KNa2AsO4 [I-42m], (100) surface, 14.3 Å film
functional: DFT-r2SCAN
E_vac − E_CBM: 2.65 eV

BaS, (110) slab, with a thickness of about 11 Å
functional: DFT-PBE
theoretical E_g: 1.61 eV

AuIn2, (111) film, about 11 Å thick, with Al for the outermost In
functional: DFT-PBE
work function φ: 4.21 eV

orthorhombic InN₄Sc₂Y [Pmm2], C_{N} defect (site 1 of 4), +2% biaxial strain in the (001) plane (indexed on the ordered cell), 12.5% C doping
functional: DFT-PBEsol
cell length a: 3.331 Å
length of lattice vector b: 4.715 Å
lattice parameter c: 6.498 Å
average of the 6 shortest interatomic distances from the doping site: 2.355 Å
change in average atomic volume: 0.570 %

orthorhombic GeO₄Si [C222₁]
functional: DFT-PBEsol
volume: 14.6 Å^3/atom

tetragonal LaPt₂Si₂ [P4/nmm], Pd_{Pt} defect (4-fold site), 12.5% Pd doping
functional: r2SCAN+rVV10
DOS within ~0.4 eV of E_F: 0.449 states/eV per atom

trigonal HfSe₄Ti [P3̄m1], Bi_{Se} defect (next to 3 Ti), 1 of 16 replaced
functional: PBE+D3(BJ)
remark: doubtful: the average over energy may be far from the value at the Fermi level itself, and can even change the other way
DOS within ~0.4 eV of E_F: 0.369 states/eV per atom

monoclinic MoTe₄W [C2/m], isolated sheet, 1 layer thick
functional: rev-vdW-DF2
formation energy from the elements: -0.07 eV atom⁻¹

monoclinic S₃SeW₂ [Cm], isolated sheet, 1 layer thick
functional: optB88-vdW
energy of cleavage: 0.46 J/m²

tetragonal PbS₂ [I4/mcm], V_{S}[0] defect, 24 atoms/cell
functional: DFT-HSE06
theoretical width of the largest electronic gap close to E_F: 0.584 eV
theoretical E_LUMO − E_HOMO: 0.584 eV

β-N₄Si₃, (0001) surface, 7.3 Å slab
functional: PBE0@PBE
theoretical E_g: 4.02 eV
experiment: bulk N4Si3 (amorphous): band gap 5.0 eV (stoichiometric)

rhombohedral Na₂NbO₆Ta [R3], V_{Nb}[0] defect, 40 atoms/cell
functional: RPBE
total spin moment m_s of the cell: 5 μ_B
largest local spin magnetic moment μ_spin: 0.671 μ_B

monoclinic C₂GeSi₃ [P2₁], As_{C} defect (site 1 of 2), 1 of 8 replaced
functional: revPBE+D3(BJ)
remark: doubtful: it includes the strain energy of another functional's geometry
substitution energy E_sub: 1.86 eV

monoclinic LaO₁₄Ta₂Y₅ [C2/m]
functional: DFT-r2SCAN
density: 6.588 g cm⁻³
average nearest-neighbor distance ⟨d_NN⟩: 2.095 Å
cell length a: 7.392 Å
length of lattice vector b: 10.59 Å
lattice parameter c: 7.531 Å
β (conventional cell): 90.04 degrees

3R-CaSi₂ [R3̄m], (112̄0) surface, 5.7 Å slab
functional: vdW-DF
DOS within ~0.2 eV of E_F: 0.764 states/eV per atom

rhombohedral BiSbSnTe₄ [R3m]
functional: DFT (LDA)
volume: 31.5 Å^3/atom